Computed values

In₂Ga₂Al₃N₇ (R3m) by DFT (PBEsol) (remark: without LO-TO splitting) => ω_max(Γ) 818 1/cm
RhPdZnAl (P4mm), -1.5% uniaxial strain along [110] by r2SCAN meta-GGA (remark: without LO-TO splitting) => ω_max(Γ) 335 1/cm
RbAgHfF₆ (P312) by PET-MAD-S 1.6 (machine-learned potential) (remark: without LO-TO splitting) => ω_max(Γ) 573 1/cm
wurtzite magnesium telluride (P6₃mc), -1.5% biaxial strain in the (0001) plane by WC (remark: without LO-TO splitting) => ω_max(Γ) 270 1/cm
GaGeSbSe₄ (R3m), on the lattice of ScGeSbSe4 by r²SCAN+rVV10 (remark: without LO-TO splitting) => ω_max(Γ) 235 1/cm
LaIrZn (P6̄m2), +2.4% uniaxial strain along [1-100] by DFT (PBEsol) (remark: without LO-TO splitting) => ω_max(Γ) 229 1/cm
LiMgP (P6₃mc) by PET-OMat-S (machine-learned potential) (remark: without LO-TO splitting) => ω_max(Γ) 357 1/cm
Zr3VCN (Imm2) by r2SCAN meta-GGA (remark: without LO-TO splitting) => ω_max(Γ) 676 1/cm